Calculated properties

Task: estimate the MS-PBEl result for the (110) surface of MgPtAgGa (F-43m) (11.1 Å film).
Answer: electronic density of states near the Fermi level (within about 0.2 eV) 0.331 states/eV per atom

Q: What does r2SCAN give for the (001) surface plane of W₂Cr (#63) (t_film = 8.7 Å)?
A: The electronic density of states near the Fermi level (within about 0.2 eV) is 0.874 states/eV per atom.

Q: What does HSE06 give for the (110) surface plane of LaScZn₂ (#123) (t_film = 4.9 Å)?
A: The electronic density of states near the Fermi level (within about 0.2 eV) is 0.871 states/eV per atom.

Q: What does HSE06 give for a neutral missing selenium atom (site 2 of 3) in Y₆ZnSe₅ (#12) (periodic cell with 36 atoms)?
A: The electronic density of states near the Fermi level (within about 0.4 eV) is 0.318 states/eV per atom.

Q: What does HSE06 give for phosphorus incorporated on the oxygen sublattice (site 1 of 2) in La₂PbTiO₆ (#146) (on 1 of 24 sublattice sites)?
A: The calculated E_gap (HOMO-LUMO) is 1.509 eV, the total spin magnetic moment of the cell is 1 μB and the largest on-site spin moment is 0.312 μB.

Q: What does HSE12s give for Hf₂Zr₂Ir₂CoNi (#115) (remark: doubtful: it includes the strain energy of another functional's geometry)?
A: The formation energy referenced to the F4̄3m phases of HfZrIrCo and HfZrIrNi is -76.79 meV atom⁻¹.

Task: estimate the HSE12s result for Zr₆AlCrO₂ (#38).
Answer: atomic volume 16.7 Å^3/atom

Q: What does HSE06 give for the (001) surface of K2NiCl4 (I4/mmm) (15.0 Å film)?
A: The E_vac − E_CBM is 3.28 eV.

Q: What does HISS give for the (100) surface plane of GaAl₂AsSb₂ (#119) (t_film = 10.6 Å) (remark: doubtful: it includes the strain energy of another functional's geometry)?
A: The surface energy σ is 0.69 J/m².

Q: What does PBEsol give for the (001) surface plane of Ta₁₁Ru (#71) (t_film = 6.9 Å)?
A: The calculated band gap is 0.00 eV.

Task: estimate the vdW-DF3-opt2 result for a two-dimensional crystal of Hf₃Te₂ (#139) (3-layer slab).
Answer: electronic density of states near the Fermi level (within about 0.2 eV) 0.555 states/eV per atom

Task: estimate the HSEsol+SOC result for the (010) surface plane of zirconium monogermanide (#63) (t_film = 10.1 Å).
Answer: workfunction 3.41 eV